Calculated properties

In2Ga3AlN6 [P3m1], Ti_Al, 1 in every 4 substituted by PET-OMat-S (machine-learned potential) => substitution energy 0.0 eV